Compound; System; Functional; Result
third transition state in the aqueous cleavage of the Si-N bond of Si(OH)2F-NHSiH3 (a cluster model of silicon nitride) by water; "3 further explicit waters, in pure water, associative path; at this point: H transfer"; B3LYP-D4/C-PCM; "Si-N distance (bond to the leaving group) 1.810 Å; magnitude of the imaginary frequency 661 cm-1"
second transition state in the aqueous cleavage of the Si-N bond of Si(NH2)2-NH in the ring Si(NH2)2NH(SiH2NH)2 (a cluster model of silicon nitride) by water (helped by H3PO4); "3 further explicit waters, etchant at 1 mol/L, associative path; at this point: 2 H transfers"; B3LYP-D4/C-PCM; "Si-N distance (bond to the leaving group) 1.730 Å; magnitude of the imaginary frequency 742 cm-1"
third intermediate in the aqueous cleavage of the Si-N bond of Si(NH2)2F-NHSiH3 (a cluster model of silicon nitride) by water; "3 further explicit waters, in pure water, associative path; at this point: adduct"; B3LYP-D4/C-PCM; "Si-N distance (bond to the leaving group) 1.956 Å; Si-O distance (new bond) 1.631 Å; angle between the new bond and the bond to the leaving group 95 degrees"
the first transition state in the aqueous cleavage of the Si-N bond of SiH3-NHSiH3 (a cluster model of hydrogen-rich nitride or polysilazane) by HF2⁻; "3 further explicit waters, etchant at 1 mol/L, associative path; at this point: Si-F forms and H transfer"; B3LYP-D4/C-PCM; "Si-N distance (bond to the leaving group) 1.820 Å; magnitude of the imaginary frequency 471 cm-1; Si-F distance (forming bond) 1.986 Å; angle between the forming bond and the bond to the leaving group 85 degrees"
second intermediate minimum on the reaction profile for Si–N scission by HF2⁻ in the water-solvated silicon nitride model cluster Si(NH2)3-NHSiH3; "3 further explicit waters, etchant at 1 mol/L, associative path; at this point: adduct"; B3LYP-D4/C-PCM; "Si-N distance (bond to the leaving group) 1.850 Å; Si-F distance (new bond) 1.723 Å; angle between the new bond and the bond to the leaving group 90 degrees"
second transition state in the aqueous cleavage of the Si-N bond of SiH3-NHSiH3 (a cluster model of hydrogen-rich nitride or polysilazane) by water; "3 further explicit waters, in pure water, associative path; at this point: Si-O forms"; B3LYP-D4/C-PCM; "Si-N distance (bond to the leaving group) 1.919 Å; magnitude of the imaginary frequency 90 cm-1; Si-O distance (forming bond) 2.910 Å; angle between the forming bond and the bond to the leaving group 176 degrees"
fourth transition state in the aqueous cleavage of the Si-N bond of SiF3-NHSiH3 (a cluster model of silicon nitride) by OH⁻; "3 further explicit waters, etchant at 1 mol/L, associative path; at this point: Si-N breaks"; B3LYP-D4/C-PCM; "Si-N distance (bond to the leaving group) 2.317 Å; magnitude of the imaginary frequency 173 cm-1"
the fifth transition state in the aqueous cleavage of the Si-N bond of Si(NH2)2F-NHSiH3 (a cluster model of silicon nitride) by water (helped by HF); "3 further explicit waters, etchant at 1 mol/L, associative path; at this point: 2 H transfers"; B3LYP-D4/C-PCM; "Si-N distance (bond to the leaving group) 1.781 Å; magnitude of the imaginary frequency 605 cm-1"
the gas-phase ligand exchange SiH3N(CH3)2 + SiH2I2 → SiH3I + SiH2IN(CH3)2; -; ωB97X-D3(BJ); "Si-N distance (reacting bond in the first reactant) 1.72 Å; Si-N Mayer bond order (reacting bond in the first reactant) 1.11; Hirshfeld charge on the Si in the first reactant 0.34 e; Si-I distance (reacting bond in the second reactant) 2.41 Å; Si-I Mayer bond order (reacting bond in the second reactant) 1.18; Hirshfeld charge on the Si in the second reactant 0.24 e"
transition state 2 for aqueous-phase rupture of the Si–N bond by H₂O with H3PO4 assistance in a Si(NH2)2(OH)-N(SiH3)2 cluster representing silicon nitride; "3 further explicit waters, etchant at 1 mol/L, associative path; at this point: H transfer"; B3LYP-D4/C-PCM; "Si-N distance (bond to the leaving group) 1.747 Å; magnitude of the imaginary frequency 180 cm-1"
the second intermediate in the aqueous cleavage of the Si-N bond of Si(NH2)(OH)2-NHSiH3 (a cluster model of silicon nitride) by acid hydrolysis with H3O⁺; "3 further explicit waters, etchant at 1 mol/L, associative path; at this point: adduct"; B3LYP-D4/C-PCM; Si-N distance (bond to the leaving group) 1.753 Å
second transition state in the aqueous cleavage of the Si-N bond of Si(NHSiH3)2F-NHSiH3 (a cluster model of silicon nitride) by HF with HCl; "3 further explicit waters, etchant at 1 mol/L, its parts already together, associative path; at this point: H transfer"; B3LYP-D4/C-PCM; "Si-N distance (bond to the leaving group) 1.863 Å; magnitude of the imaginary frequency 962 cm-1"